Calculated properties

Rh (Fm-3m), cleavage through a sheet of Se on Rh sites in the (111) plane, 4.0 Se per nm² or 1 per 4 primitive cells of the plane, neutral cell, cut between atomic planes 2.19 Å apart, with Se on the relaxed surface after cleaving
functional: DFT (r2SCAN)
remark: r2SCAN probably overstates the clean faces' magnetism
Se Bader charge: -0.15 e
nearest Se–Rh separation: 2.407 angstrom
Se height above the topmost host atom: 0.77 angstrom

zircon (ZrSiO<sub>4</sub>), La<sub>Zr</sub>–P<sub>Si</sub> complex, charge 0, atom: P with 4 O at 1.53 to 1.55 Å, part of the defect
functional: r2SCAN ΔSCF
remark: such values missed their lab check, which had only other elements
P 2p XPS chemical shift vs. P on the Si site (q = +1): -0.44 eV
initial-state term of ΔE<sub>B</sub>(P 2p) (reference: P on the Si site, defect charge +1): -0.46 eV
core-hole screening contribution to the P 2p binding-energy shift with respect to substitutional P_Si with charge +1: 0.02 eV

amorphous In-Ga oxide (In:Ga = 1:1), O atom (bonded to 2 In and 2 Ga; 3.05 Å from the defect) at interstitial H (charge -1; as H on metal; nearest metals Ga at 1.8 Å, In at 2.1 Å, In at 2.3 Å, In at 3.0 Å and Ga at 3.3 Å)
functional: DFT (r2SCAN)
remark: such values missed their lab check; a learned potential made the glass; usually not the lowest form at this charge
NQCC C_Q for ¹⁷O: -2.75 MHz
asymmetry parameter of the nuclear quadrupole interaction: 0.83

RuAl (Pm-3m), F-O pair (F off-centre on a vacant Ru site and interstitial O), CsCl type structure, 108-site supercell
functional: DFT (r2SCAN)
F–O interatomic distance (most energetically favourable geometry identified): 2.60 angstrom

amorphous InGaZnO<sub>4</sub> with 6.9 OH/nm², band of the antisymmetric deformation of CH3 bonded to C (4 modes per cell) at the reacting site after the step O-AlMe(OiPr)* + H2O → O-Al(OH)(OiPr)* + CH4 (earlier: AlMe2(OiPr) monomer binds at O-H and loses Me as CH4), 1.2 nm² surface cell
functional: rev-vdW-DF2
remark: such values missed their lab check in r2SCAN+rVV10; one small patch, and a learned potential made the glass; the product may have lower forms
intensity-weighted centroid of the harmonic frequencies: 1443 1/cm

reaction Hf(GeH<sub>3</sub>)Cl<sub>3</sub>(g) → Hf(GeH<sub>3</sub>)Cl<sub>2</sub>(g) + Cl(g)
functional: CCSD(T)//ωB97X-D3(BJ)
remark: not checked against measurements
bond dissociation energy at 0 K: 5.40 eV

bond scission in Si<sub>2</sub>H<sub>6</sub>* yielding SiH<sub>3</sub>SiH<sub>2</sub>* + H* on Si-terminated Mo<sub>3</sub>Si(110) after adsorption of an additional 8.9 Si atoms nm⁻², supercell area of 1.35 nm²
functional: r2SCAN+rVV10//rev-vdW-DF2
remark: the same calculation in rev-vdW-DF2 missed its lab check on clean surfaces' barriers; it binds differently on the clean surface
transition-state energy relative to that on the clean surface, both referenced to the gas phase: 1.46 eV

clean monoclinic HfO<sub>2</sub>(001) surface, O atom (bonded to H and C, and to Hf of the surface; donating an H bond to O) of intact adsorbed HCOOH, areal coverage of 0.95 per square nanometer
functional: r2SCAN+rVV10
remark: the surface is metastable, as it has a lower form; at best metastable, as a reacted form is lower; a bond of the surface opens
O-H bond distance: 0.98 angstrom
O-C bond distance: 1.47 angstrom
O(adsorbate)-Hf(surface) bond distance: 2.28 angstrom
H···O distance of the donated hydrogen bond: 2.18 angstrom
height along the surface normal, measured from the adsorbate-free slab's topmost heavy atom: 0.7 angstrom

α-Al<sub>2</sub>O<sub>3</sub>, Ge<sub>Al</sub>–V<sub>O</sub> complex, net spin moment: 0 μB for charge -1, 1 μB for charge -2
functional: DFT (r2SCAN)
remark: a lower electronic state was found; one vibration describes it poorly; such values missed their lab check
S (q = -1, from the q = -2 geometry): 51
1D effective phonon energy ħΩ, charge -1, -1/-2 CCD: 25 meV
S (q = -2, from the q = -1 geometry): 70
1D effective phonon energy ħΩ, charge -2, -1/-2 CCD: 26 meV

an As vacancy with added H near the interface of Al2O3 on As-terminated GaAs(001), 0.7 Å into the GaAs from interface 1, the upper As-terminated (001) face of GaAs against Al2O3
functional: hybrid DFT (HSE06)
remark: one site in one model; the glass itself may hold the carrier; its depth differs with its charge; this method missed its lab check
defect transition level (0/-1) above E<sub>V</sub> of GaAs: 0.84 eV

wurtzite AlN, Be<sub>Al</sub>–Ti<sub>Al</sub> complex, charge +1, spin 1/2, about Cs symmetry, nucleus: N with 4 Al at 1.89 to 1.90 Å, 2.89 Å from the atom with the most spin, mean of 2 alike
functional: hybrid DFT (HSE06)
smallest-magnitude principal value of the ¹⁴N hyperfine tensor: 1.01 MHz
¹⁴N HFC principal value A<sub>ii</sub> (second largest in magnitude): 1.05 MHz
largest-magnitude principal component of the nitrogen-14 hyperfine interaction: 8.45 MHz
core spin-polarisation contribution to the ¹⁴N Fermi contact term: -2.31 MHz

CuAu-I ordered InGaAs<sub>2</sub> (P-4m2, No. 115), Ru<sub>Ga</sub>, net spin moment: 0 μB for charge +1, 1 μB for charge 0
functional: DD-r2SCAN
ΔQ in the one-dimensional configuration coordinate diagram (+1/0): 3.08 amu^½ Å
largest atomic displacement between the +1 and 0 charge states: 0.13 angstrom

β-Si<sub>3</sub>N<sub>4</sub>(0001) with 6.0 NH<sub>2</sub>/nm² and 6.0 NH/nm², band of the symmetric N-H stretch of weakly hydrogen-bonded NH2 bonded to Si (one mode per cell) at the reacting site before the step N-HfCl(NH2)2* + NH3 → N-Hf(NH2)3* + HCl (earlier: HfCl4 binds at N-H and loses Cl as HCl, then NH3 replaces the grafted group's Cl with NH2, releasing HCl (twice)), 1.5 nm² surface cell
functional: DFT-PBEsol
mean bond distance of the stretching bonds: 1.022 angstrom

an adatom of Co on free-standing monolayer 1T-HfS2
functional: rev-vdW-DF2
remark: depends on the cell's size; not checked against measurements
E<sub>form</sub> of the neutral defect relative to bulk hcp Co: 1.18 eV

the gas-phase oxidative addition Pt(PF3)3 + HI → PtHI(PF3)3
functional: transition-state theory with Eckart tunneling on PBE0-D3(BJ)//ωB97X-D3(BJ)
remark: the same calculation in ωB97M-V missed its lab check on rates; a lower saddle may exist; part of the path wasn't followed, so the barrier may be higher; overstated, as the saddle lies below the reactants; may be far slower at low pressure
log₁₀[k<sub>∞</sub>(100 °C)/(cm³ molec⁻¹ s⁻¹)]: -10.8
log₁₀[k<sub>∞</sub>(200 °C)/(cm³ molec⁻¹ s⁻¹)]: -11.3
log₁₀[k<sub>∞</sub>(300 °C)/(cm³ molec⁻¹ s⁻¹)]: -11.6
log₁₀[k<sub>∞</sub>(400 °C)/(cm³ molec⁻¹ s⁻¹)]: -11.8

MgZnO<sub>2</sub>(Pmc21):Hf_Mg 6.25%, 1.3×10²¹ cm⁻³, long-range-ordered alloy, regularly spaced neutral dopants, constrained to the pristine r2SCAN cell, no SO coupling
functional: DFT (r2SCAN)
remark: the same calculation in HSE06 missed its lab check
Fermi level relative to the valence band maximum: 4.104 eV
energy upshift ΔE of the fundamental absorption edge: 1.471 eV
m*<sub>e</sub>,opt: 0.607 m_e
ħω_p: 2.45 eV

hydroxylated α-cristobalite SiO<sub>2</sub>(101) (single silanols, 4.9 OH/nm²), band of the skeletal bend at CH bonded to two C and Hf (mixed with the bend of CH bonded to two C and Hf; skeletal bend at Hf bonded to 10 C, Cl and O; the higher in wavenumber of 2 such; 4 modes per cell) at the reacting site after the step O-H* + HfCp2Cl2 → O-Hf(C5H5)2Cl* + HCl, 1.6 nm² surface cell
functional: r2SCAN+rVV10
remark: not checked against measurements; the product may have lower forms
out-of-plane IR intensity per cell: 1.7 km/mol

bare Cu(111) surface, In atom (bonded to 3 C, and to 3 Cu of the surface) of intact adsorbed InCp, areal coverage of 1.14 per square nanometer
functional: PBEsol ΔSCF on r2SCAN+rVV10 geometries
remark: its lab check passed, but had no case like this; its calibration, in a metal, may not carry over
In 3d5/2 binding energy (referenced to the Fermi level, calibrated to one measured line): 444.27 eV

rock-salt GaN co-doped with 25 at.% Ca and 12.5 at.% Nb (cation basis), unstressed, disorder represented by a single Ga<sub>30</sub>Ca<sub>12</sub>Nb<sub>6</sub>N<sub>48</sub> quasirandom cell
functional: r2SCAN+rVV10
effective coordination number of gallium: 4.2
mean Ga bond length: 2.031 angstrom
effective coordination number of niobium: 4.8
mean Nb bond length: 2.048 angstrom
effective coordination number of calcium: 5.5
mean Ca bond length: 2.414 angstrom

gas-phase silyl group transfer between RuF₅ and SiH₂Cl₂ producing Ru(SiHCl₂)F₄ and HF
functional: ωB97X-D3(BJ)
Ru–F interatomic distance for the bond that reacts in the first reactant: 1.83 angstrom
Mayer bond index for the Ru-F bond that reacts in the first reactant: 0.89
Hirshfeld charge of Ru in the first reactant: 1.02 e
H–Si interatomic distance for the bond undergoing reaction in the second reactant: 1.47 angstrom
Mayer bond order of the reacting H-Si bond in the second reactant: 0.94

MoN (Pnma, No. 62), Au<sub>Mo</sub>
functional: RPBE on r2SCAN geometries
remark: not checked against measurements; the perfect host can distort, which makes this less sure
Au impurity formation energy, referenced to bulk Au and bulk Mo: 4.60 eV

substitutional Te at one Se site next to a vacant Se site in the same Se plane of freestanding single-layer 2H-WSe<sub>2</sub>
functional: hybrid DFT (HSE06)
favored charge state with the Fermi energy at the gap centre: 0.00 e
most positive thermodynamically stable charge: 0.00 e
lowest stable charge state: -1 e

TiSi<sub>2</sub>(131) surface step C<sub>2</sub>H<sub>5</sub>(ad) → CH<sub>3</sub>CH(ad) + H(ad) (Strukturbericht C54, Si/Ti-terminated, cell edges a < b < c)
functional: harmonic transition-state theory on rev-vdW-DF2
remark: this method missed its lab check on barriers
log10 of the forward rate constant in s⁻¹ at 200 °C: 6.7
log10 of the forward rate constant in s⁻¹ at 300 °C: 7.8
log10 of the forward rate constant in s⁻¹ at 400 °C: 8.5
log10(k<sub>rev</sub>/s⁻¹) at 300 °C, per site at unit coverages: 5.7

MFM capacitor at V = 0 (film: Pca21 Hf<sub>0.5</sub>Zr<sub>0.5</sub>O<sub>2</sub> (001), both electrodes: W (110)), 8 cation planes thick, ordered alloy, bcc W strained to fit the film, abrupt single-domain model, polarization counted from cubic fluorite, with 1/2 O added and 1/2 H added for each outermost cation at its top interface, polarized toward the top interface
functional: RPBE on r2SCAN+rVV10 geometries
remark: not checked against measurements
ΔΦ<sub>Bn</sub> (top interface, vs. stoichiometric interface): -0.32 eV

one Br atom on suspended monolayer hexagonal BN with a single B vacancy, its 3 rim atoms substituted with O
functional: RPBE-D3(0) on r2SCAN+rVV10 geometries
remark: barely checked against measurements
E<sub>ads</sub> at the preferred site (vs. isolated atom, > 0 if bound): 0.46 eV
deepest-site energy with respect to half a Br<sub>2</sub> molecule: 0.65 eV
ΔE vs a pristine-sheet adatom (deepest site): 0.02 eV

Sn–O bond cleavage in Sn(OH)<sub>2</sub>F-OSn(OH)<sub>3</sub> (a cluster model of SnO<sub>2</sub>) by HF together with H<sub>3</sub>O⁺ in aqueous solution, 3 additional explicit water molecules, 1 M preassociated etchant, incoming ligand binds to the metal first
functional: ωB97M-V/SMD//B3LYP-D4
remark: this method missed its lab check; includes the metal's uptake of water; the metal may hold too few waters; forms with a further bridge, which can be much lower, were left out
relative electronic energy of the pre-reactive complex (separated reactants set to zero): -222.4 kJ/mol

Ag_Al at the Σ5 (310)[001] STGB in L1₂ Al<sub>3</sub>Sc, 1.06 nm² per solute atom
functional: DFT (r2SCAN)
remark: not checked against measurements
E<sub>seg</sub> at the most stable segregation site, relative to a substitutional site in bulk Al<sub>3</sub>Sc (negative if bound): -0.55 eV

aqueous oxidation of the Si-H bond of Si-H on the dimer of a nine-atom cage cut from Si(100) and capped with H (a cluster model of silicon) by H2O2 with HF, one-step oxidation mechanism, with 3 additional explicit waters, etchant as a preformed complex at 1 M
functional: PBE0-D3(BJ)/SMD//B3LYP-D4
remark: this method missed its lab check
Gibbs free energy of the reactant complex relative to the separated reactants at 25 °C: 19.8 kJ/mol
relative Gibbs free energy of the TS (separated reactants = 0, 25 °C, forms Si-O and H-O, breaks Si-H and O-O, transfers 4 H): 125.2 kJ/mol
Gibbs energy ΔG of the post-reactive complex relative to the reactants at infinite separation (25 °C): -383.8 kJ/mol

amorphous indium zinc oxide with an atomic In:Zn ratio of 1:2, Zn atom (bonded to 4 O at 1.90 to 2.03 Å), no defects, quench #6
functional: LAK on r2SCAN geometries
remark: such values missed their lab check; a learned potential made the glass
QCC C_Q for Zn-67: 20.1 MHz

Ga<sub>2</sub>O<sub>3</sub> in the amorphous phase, Ga atom (with a share of the trapped electrons; neighbours O at 1.87, 1.90 and 1.97 Å; nearest metal Ga at 2.49 Å; 1.63 Å from the defect) at an O vacancy (charge 0; the missing O was bonded to 2 Ga; nearest metals Ga at 1.4 Å, Ga at 1.6 Å, Ga at 2.7 Å, Ga at 3.6 Å and Ga at 3.6 Å)
functional: DFT (r2SCAN)
remark: such values missed their lab check; a learned potential made the glass; the sign means little, as η is near 1
⁷¹Ga C_Q: 27.0 MHz
asymmetry parameter of the nuclear quadrupole interaction: 0.95

RuSi (Pm-3m, No. 221), Au dissolved, chemical-potential range limited by precipitation of the pure elements or by vacancies forming spontaneously, without other compounds as competing phases
functional: PBEsol on r2SCAN geometries
remark: not checked against measurements; this route is in doubt
equilibrium interstitial diffusion activation energy Q in the Ru-rich limit, measured from its lowest-energy site: 7.67 eV
equilibrium interstitial diffusion activation energy Q in the Si-rich limit, measured from its lowest-energy site: 7.50 eV

monoclinic ZrO2 (P21/c), F on O's site next to F on O's site, charge +1, spin 1/2, on the O site with 3 Zr at a mean 2.09 Å and the O site with 3 Zr at a mean 2.09 Å, about C1 symmetry, nucleus: Zr with 7 O at 2.07 to 2.30 Å, 3.33 Å from the atom with the most spin
functional: hybrid DFT (HSE06)
remark: hardly checked against measurements for such a metal; much of the isotropic part may be the PAW potential's error; the isotropic part is numerically unsure by about 3 MHz; the orbital term is left out, and may be large; the isotropic part lacks core polarization
a<sub>iso</sub>(⁹¹Zr): 9.28 MHz